Computed values

bare Co(0001), surface Co atom (bonded to 9 Co, and to 2 C of the adsorbate; 0.1 Å above the adsorbate-free surface's top heavy atom) beside intact adsorbed aniline, coverage 1.19 per nm² / r2SCAN on r2SCAN+rVV10 geometries / ground-state Bader charge of Co: 0.11 e / Co Bader charge (core-hole state, incl. hole charge): 0.00 e / ground-state spin moment on the cobalt atom: 1.66 μB / μ_spin(Co) with the core hole: 0.37 μB